Calculated properties

RuRhTi2 (P4/mmm) was studied in PET-OMat-S (machine-learned potential), where its formation enthalpy equals -0.73 eV atom⁻¹.
ordered In₀.₅Al₀.₅N (Pna2₁, no. 33) was studied in PET-MAD-S 1.6 (machine-learned potential), where its formation enthalpy equals -0.87 eV atom⁻¹.
Pt3NiAl4 (R3) was studied in PET-OMat-S (machine-learned potential), where its formation enthalpy equals -0.95 eV atom⁻¹.
Within GGA-PBE, Ca₄O₅Zn (I4/m, no. 87) is found to have a formation enthalpy of -2.60 eV atom⁻¹.
GaS₆Ti₂Tl (Pmm2, no. 25) was studied in RPBE (remark: doubtful: it includes the strain energy of another functional's geometry), where its formation enthalpy equals -0.73 eV atom⁻¹.
Within MACE-MPA-0 (machine-learned potential), AsGa₆N₃P₂ (P3m1, no. 156) is found to have a formation enthalpy of -0.21 eV atom⁻¹.
Within PET-OMat-S+D3(BJ) (machine-learned potential), BiIn₅Sb₄ (R3m, no. 160) is found to have a formation enthalpy of 0.00 eV atom⁻¹.
CuO₂Sn (P4mm, no. 99) was studied in r²SCAN (remark: doubtful: it includes the strain energy of another functional's geometry), where its formation enthalpy equals -0.88 eV atom⁻¹.
AlTi (P3m1, no. 156) was studied in GGA-PBEsol, where its formation enthalpy equals -0.11 eV atom⁻¹. Experiment gives AlTi (P4/mmm) a formation enthalpy of -17.4 kcal/mol (298 K).
CsEuGa₄H₄ (P2/m, no. 10) was studied in r²SCAN (remark: doubtful: it includes the strain energy of another functional's geometry), where its formation enthalpy equals -0.31 eV atom⁻¹.
AsPPbSi (R3m, no. 160) was studied in LDA, where its formation enthalpy equals 0.07 eV atom⁻¹.
O₅V₂ (I4/mmm, no. 139) was studied in GGA-PBEsol, where its formation enthalpy equals -2.17 eV atom⁻¹. When O5V2 (orthorhombic, Pmmn) is measured, the formation enthalpy is -1551 kJ/mol (298 K).
Within MS2, GeP₄SiZn₂ (Pc, no. 7) (remark: doubtful: it includes the strain energy of another functional's geometry) is found to have a formation enthalpy of -0.25 eV atom⁻¹.
Cd₃S₄Se₃Zn₄ (R3m, no. 160) was studied in GGA-PBEsol, where its formation enthalpy equals -0.65 eV atom⁻¹.
Within r²SCAN, Al5GaSb6 (P31m) (remark: doubtful: it includes the strain energy of another functional's geometry) is found to have a formation enthalpy of -0.24 eV atom⁻¹.
Within GGA-PBEsol, CuSe (F4̄3m, no. 216) is found to have a formation enthalpy of -0.10 eV atom⁻¹. As measured, CuSe (P63/mmc) has a formation enthalpy of -39.5 kJ/mol (298 K).
Within GGA-PBE, LiAlO2 (Cmmm) is found to have a formation enthalpy of -2.69 eV atom⁻¹. Experimentally, LiAlO2 (γ, P41212) has a formation enthalpy of -1188.7 kJ/mol (298.15 K, solution calorimetry).
Within rSCAN, Zn2CdS3 (Cmc21) (remark: doubtful: it includes the strain energy of another functional's geometry) is found to have a formation enthalpy of -0.94 eV atom⁻¹.
Within GGA-PBEsol, NbO₈TiV₂ (Immm, no. 71) is found to have a formation enthalpy of -2.69 eV atom⁻¹.
Bi₂CaSn (P4/mmm, no. 123) was studied in PBEsol+D3(BJ) (remark: doubtful: it includes the strain energy of another functional's geometry), where its formation enthalpy equals -0.48 eV atom⁻¹.
W4AlC3 (P63/mmc) was studied in MACE-MPA-0 (machine-learned potential), where its formation enthalpy equals 0.05 eV atom⁻¹.
Within GGA-PBEsol, AgMoO3 (Pm-3m) is found to have a formation enthalpy of -1.42 eV atom⁻¹.
Within GGA-PBEsol, AlAsGa₂P₂ (P3m1, no. 156) (remark: doubtful: it includes the strain energy of another functional's geometry) is found to have a formation enthalpy of -0.41 eV atom⁻¹.
Within GGA-PBEsol, Cd₂Hg₅Se₇ (R3m, no. 160) is found to have a formation enthalpy of -0.30 eV atom⁻¹.